Simulation summary

Crystal, Case, Theory, Remark, "log10 of the first-order rate constant for reaction of the adsorbed species, in s⁻¹, at 250 °C"
"methylated amorphous SiO2 (a model of SiOCH), with 2.8 Si-CH3 and 1.4 OH per nm²", "reaction hexyne → C6H10(CH3)* (in which the surface's Si-C bond parts, with what it took from the surface in brackets; hexyne = 3-hexyne), 1.45 nm² cell, gas at 10 Pa", transition-state theory on rev-vdW-DF2//r²SCAN+rVV10, this method missed its lab check on sticking probabilities; one patch of a glass that a learned potential made; the slab may have a lower form; with estimated vibrations, -21.5